Formula  Space group  System  Functional  Remark  Isotropic hyperfine coupling constant of ⁶⁷Zn [MHz]  ⁶⁷Zn dipolar hyperfine coupling T (A∥ = a$_{iso}$ + 2T) [MHz]
wurtzite ZnO  P63mc  Re on Zn's site, charge +2, spin 3/2, about Cs symmetry, nucleus: Zn with 4 O at 1.94 to 1.99 Å, 3.55 Å from the atom with the most spin, mean of 2 alike  DD-PBE0 on HSE06 geometries  the isotropic part lacks core polarization  7.98  0.52